DFT results

ruthenium (#194), V solute–vacancy exchange jump into a neighboring Ru site, 2.64 Å jump with fractional vector 0.33, 0.67, 0.5
functional: RPBE + a wind-force scattering model
remark: the same calculation in r2SCAN missed its lab check; its sign is often wrong in transition metals
electron-wind coefficient K, the wind's effective charge times the resistivity (negative if pushed along the electron flow) (current along the jump): 119 μΩ cm